1. triclinic SbBrCl₃ (P1, No. 1): G0W0 from r2SCAN (with r2SCAN's spin-orbit coupling added) calculated lowest direct energy gap at the G0W0 level including spin–orbit interaction 2.98 eV, calculated G₀W₀+SOC gap difference Eg(direct) − Eg(fundamental) 0.08 eV
2. tetragonal LiBO₂: G0W0 from r2SCAN calculated lowest direct energy gap at the G0W0 level including spin–orbit interaction 10.92 eV, calculated G₀W₀+SOC gap difference Eg(direct) − Eg(fundamental) 0.09 eV
3. B2 MgO: G0W0 from r2SCAN calculated lowest direct energy gap at the G0W0 level including spin–orbit interaction 6.51 eV, calculated G₀W₀+SOC gap difference Eg(direct) − Eg(fundamental) 1.09 eV
4. monoclinic ScAl₃N₄ (Cm, No. 8): G0W0 from r2SCAN calculated lowest direct energy gap at the G0W0 level including spin–orbit interaction 5.57 eV, calculated G₀W₀+SOC gap difference Eg(direct) − Eg(fundamental) 0.14 eV
5. SbS2 (C2/m): G0W0 from r2SCAN (with r2SCAN's spin-orbit coupling added) calculated lowest direct energy gap at the G0W0 level including spin–orbit interaction 2.07 eV, calculated G₀W₀+SOC gap difference Eg(direct) − Eg(fundamental) 0.37 eV
6. trigonal Cd₃SeS₂ (P-3m1, No. 164): G0W0 from r2SCAN (with r2SCAN's spin-orbit coupling added) calculated lowest direct energy gap at the G0W0 level including spin–orbit interaction 1.54 eV, calculated G₀W₀+SOC gap difference Eg(direct) − Eg(fundamental) 0.78 eV
7. MgCN2 (I-42d): G0W0 from r2SCAN calculated lowest direct energy gap at the G0W0 level including spin–orbit interaction 5.83 eV, calculated G₀W₀+SOC gap difference Eg(direct) − Eg(fundamental) 0.00 eV
8. AcAs (P63/mmc): G0W0 from r2SCAN (with r2SCAN's spin-orbit coupling added) calculated lowest direct energy gap at the G0W0 level including spin–orbit interaction 0.56 eV, calculated G₀W₀+SOC gap difference Eg(direct) − Eg(fundamental) 0.00 eV